- tetragonal VIr, Zn substituting for vanadium (Zn_{V}), on 1 of 16 sublattice sites: PBEsol average DOS within approximately ±0.4 eV of the Fermi level 1.034 states/eV per atom
- IrNi3Si4 (R3), neutral Ir vacancy (V_{Ir}), 32-atom simulation cell: AM05 average DOS within approximately ±0.4 eV of the Fermi level 0.363 states/eV per atom
- CoIn4 (R-3m), Ga substituting for In (12-fold site), 1 in 28: r²SCAN+rVV10 average DOS within approximately ±0.4 eV of the Fermi level 0.434 states/eV per atom
- La2PdAu3Ge4 (P4mm), In substituting for Au (In_{Au}) (5-fold site), on 1 of 12 sublattice sites: r²SCAN average DOS within approximately ±0.4 eV of the Fermi level 0.356 states/eV per atom
- Nb2AlC MAX phase (P63/mmc): HSE12s average DOS within approximately ±0.4 eV of the Fermi level 0.294 states/eV per atom
- ordered Hf0.5Zr0.5Sb0.5As0.5 (P-6m2), neutral Hf vacancy (V_{Hf}), 32-atom simulation cell: PBEsol average DOS within approximately ±0.4 eV of the Fermi level 0.441 states/eV per atom
- Au4AgCu2Sn5 (P3m1), Pt substituting for Au (site 2 of 4), 1 in 12: r²SCAN average DOS within approximately ±0.4 eV of the Fermi level 0.363 states/eV per atom
- AgInSn (F-43m): LDA (remark: doubtful) average DOS within approximately ±0.4 eV of the Fermi level 0.360 states/eV per atom
- TiW3N4 (Imm2), neutral W vacancy (V_{W}) (site 1 of 2), 32-atom simulation cell: r²SCAN average DOS within approximately ±0.4 eV of the Fermi level 0.229 states/eV per atom
- Ca8As5S (I-4), Al substituting for As (Al_{As}) (site 2 of 2), on 1 of 10 sublattice sites: r²SCAN average DOS within approximately ±0.4 eV of the Fermi level 0.049 states/eV per atom
- VAu6Cu (Pmmm), Ag substituting for Cu (Ag_{Cu}), on 1 of 4 sublattice sites: HSE06 average DOS within approximately ±0.4 eV of the Fermi level 0.322 states/eV per atom, total magnetic moment per cell 0.000 μ_B, maximum atom-resolved spin moment 2.622 μ_B
- CrAuSe4 (P2/m), neutral Au-on-Se antisite (Au_{Se}) (next to 2 Cr and 1 Se), 24-atom simulation cell: PBEsol average DOS within approximately ±0.4 eV of the Fermi level 0.320 states/eV per atom, spin polarisation in the vicinity of the Fermi level 4.31 %, total magnetic moment per cell 0.182 μ_B, maximum atom-resolved spin moment 2.726 μ_B